Calculated properties

r2SCAN+SOC run on Sc5Ga3 (C2/m) finished: density of states within about 0.4 eV of the Fermi level = 0.802 states/eV per atom
DFT-r2SCAN run on Ta4Pb4SeS7 (Cm) finished: density of states within about 0.4 eV of the Fermi level = 0.338 states/eV per atom, energy of mixing from TaPbSe2 and TaPbS2 in the P63/mmc structure = 1.840 meV/atom
AM05 run on NbMn8Ru3 (P3m1), neutral Mn vacancy (site 1 of 4), 36-atom cell finished: density of states within about 0.4 eV of the Fermi level = 1.237 states/eV per atom
rVV10 run on CaNb6Sn6 (P6/mmm), Cd_Sn center (site 1 of 3), 1 in 12 finished: density of states within about 0.4 eV of the Fermi level = 0.638 states/eV per atom
DFT-PBEsol run on SrAg3Al2 (P6/mmm), La_Sr center, 25% La finished: density of states within about 0.4 eV of the Fermi level = 0.495 states/eV per atom
r2SCAN+SOC run on WP2 (Cmc21), Mg substituting for W, 1 in 12 finished: density of states within about 0.4 eV of the Fermi level = 0.210 states/eV per atom
DFT-r2SCAN run on Sr4PdZn3 (Pmm2), Au_Zn center (site 3 of 3), 1 in 12 finished: density of states within about 0.4 eV of the Fermi level = 0.653 states/eV per atom
BEEF-vdW run on FeSi2 (P4/mmm), Be_Fe center, 1 in 8 finished: density of states within about 0.4 eV of the Fermi level = 0.423 states/eV per atom
DFT-HSE06 run on SrAg9Zn3 (P-1), V_Ag (q = 0) center (12-fold site), 26-atom cell finished: density of states within about 0.4 eV of the Fermi level = 0.300 states/eV per atom
DFT-r2SCAN run on CoNi14Cu (Amm2) finished: density of states within about 0.4 eV of the Fermi level = 1.155 states/eV per atom, spin polarisation near the Fermi level = -73.87 %, largest spin moment on one atom = 2.026 μB
DFT-r2SCAN run on La2H5 (I41/amd), neutral H interstitial, 28-atom cell finished: density of states within about 0.4 eV of the Fermi level = 0.147 states/eV per atom
HISS run on CuIn2Sn2 (C2/c), V_Cu (q = 0) center, 30-atom cell finished: density of states within about 0.4 eV of the Fermi level = 0.365 states/eV per atom
DFT-r2SCAN run on Mg3Pd2AuGa3 (P-62m), Au_Ga (q = 0) center, 27-atom cell finished: density of states within about 0.4 eV of the Fermi level = 0.315 states/eV per atom
DFT-PBEsol run on B2 PdCu (Pm-3m), Ge substituting for Pd, 1 in 16 (remark: doubtful) finished: density of states within about 0.4 eV of the Fermi level = 0.682 states/eV per atom
DFT-HSE06 run on Sr3Zn11 (C2/m), V_Zn (q = 0) center (site 3 of 4), 28-atom cell finished: density of states within about 0.4 eV of the Fermi level = 0.375 states/eV per atom
DFT-r2SCAN run on CaCuSn (Pnma), As_Sn center, 1 in 8 finished: density of states within about 0.4 eV of the Fermi level = 0.383 states/eV per atom
vdW-DF-cx run on Fe3AlSi2 (P4/mmm), Co_Fe center (next to 4 Al, 6 Fe and 4 Si), 1 in 12 finished: density of states within about 0.4 eV of the Fermi level = 0.509 states/eV per atom
DFT-r2SCAN run on Mg2WPd9 (P4/mmm), W_Mg (q = 0) center, 48-atom cell finished: density of states within about 0.4 eV of the Fermi level = 0.472 states/eV per atom
DFT-HSE06 run on Au2Cu2Sn (P4/mbm), V_Cu (q = 0) center, 30-atom cell finished: density of states within about 0.4 eV of the Fermi level = 0.233 states/eV per atom
DFT-PBEsol run on Ba2SrAg6 (P-31m), neutral Ba vacancy, 27-atom cell finished: density of states within about 0.4 eV of the Fermi level = 0.387 states/eV per atom
r2SCAN+SOC run on Ca5GaGe2 (I4/mcm), Sb_Ge center, 1 in 8 finished: density of states within about 0.4 eV of the Fermi level = 0.557 states/eV per atom
BEEF-vdW run on Y2IrNiAl (Imm2), V_Ir (q = 0) center, 30-atom cell finished: density of states within about 0.4 eV of the Fermi level = 0.800 states/eV per atom
HSE06+D3(BJ) run on ZrTaSn2Se8 (P2/m), neutral Zr interstitial, 36-atom cell finished: density of states within about 0.4 eV of the Fermi level = 0.267 states/eV per atom
DFT-PBEsol run on δ-AuSn (P63/mmc) finished: density of states within about 0.4 eV of the Fermi level = 0.334 states/eV per atom